Simulation summary

| Formula | System | Functional | Remark | Broken backbonds per supercell |
|---|---|---|---|---|
| F-covered Nb(110) at a coverage of 1.1 F atoms/nm², starting from the clean surface | surface area of 0.92 nm² per cell | r²SCAN+rVV10 | - | 0 |
| Cl/Si0.5Ge0.5(100)-p(2×2) (buckled dimers) at 4.9 Cl nm⁻², from the clean surface | surface area of 1.23 nm² per cell | r²SCAN+rVV10 | one random arrangement of the alloy | 0 |
| hydroxylated anatase TiO2(001) with 4.7 × 10¹⁴ terminal OH cm⁻² and 4.7 × 10¹⁴ adsorbed HF cm⁻² | surface area of 1.28 nm² per cell | r²SCAN+rVV10 | a rebuilt layer, which a real surface needn't reach | 2 |
| S-covered Ir(100) at a coverage of 13.6 S atoms/nm², starting from the clean surface | surface area of 1.18 nm² per cell | r²SCAN+rVV10 | a rebuilt layer, which a real surface needn't reach | 30 |
| Br-covered W(110) at a coverage of 10.6 Br atoms/nm², starting from the clean surface | surface area of 0.85 nm² per cell | r²SCAN+rVV10 | - | 0 |
| 4H-SiC(000-1), with one H on each top C atom, after replacing 9.2 H per nm² by I | 0.98 nm² cell | r²SCAN+rVV10 | on the hexagonally stacked one of this polytype's two terraces; this coverage is unstable against its neighbours, or a lower structure was missed | 0 |
| initially bare Ru(10-10), after adsorbing 13.1 Br per nm² | 0.92 nm² cell | r²SCAN+rVV10 | a rebuilt layer, which a real surface needn't reach; r2SCAN+rVV10's magnetism here may be an artefact | 8 |